DFT results

Compound	Symmetry	Method	E$_f$ [eV/atom]
RaCr5Se8	C2/m	r²SCAN	-1.03